{"formula": "TiSiC2", "sg": "P3m1", "case": "(11-20) surface, 4.9 Å film", "xc": "HSE06", "theoretical bandgap energy [eV]": 1.22}
{"formula": "monoclinic AlGa3N4", "sg": "Cm, monoclinic", "case": "(010)-oriented surface, 4.7 Å film", "xc": "HSE06@PBE", "theoretical bandgap energy [eV]": 2.76, "experimental value": "Al0.25Ga0.75N (alloy, amorphous): optical gap 4.1 eV (film, from transmission cutoff near 300 nm, UV-visible transmission)"}